First-principles data

Formula & Space group & Case & Theory & Shortest He-N interatomic distance [angstrom] & Shortest He-Ta interatomic distance [angstrom] & He–vacancy distance (vacancy on the nearest ideal Ta site) [angstrom] \\
\hline
TaN & P-62m & He trapped at a vacancy of Ta, the lowest of the inequivalent Ta sites, He next to 6 N and 2 Ta & r²SCAN & 2.26 & 2.83 & 0.00 \\